[r2SCAN meta-GGA] Ba5Ta2O10 (Pm, no. 6): V/N = 17.2 Å3/atom
[VASP (PBEsol with hybrid band edges)] crystal of GaAs with zinc doping of 10^20.3 per cm³, thermally annealed at 475 °C following 950 °C growth at anion share 0.6 under hydrogen at 10^−1 bar: log₁₀(p/cm⁻³) = 20.18, base-10 logarithm of the compensating charge per cubic centimeter = 19.33, chemical-potential supersaturation = -0.0144 eV
[PET-MAD, by classical dynamics] KBaNiF7 (P2_1/m, no. 11), element: F, temperature: 800, vacancies: 0 (remark: an upper limit): log₁₀ of the fluorine tracer diffusion coefficient D* (or its upper limit) in the pristine crystal at 800 K, from MD with a universal interatomic potential = -6.21 cm²/s, log ionic conductivity log₁₀ σ_F at 800 K, or its upper bound, from universal-potential MD simulations of the ideal crystal = -0.72 S/cm
[r2SCAN meta-GGA] GdHTe (P-6m2, no. 187): highest magnetic moment on any atom = 6.91 μB, μ_0M_s = 0.00 T, magnetic energy difference ΔE = E_other − EFM (lowest-energy other order) = -6 meV per magnetic atom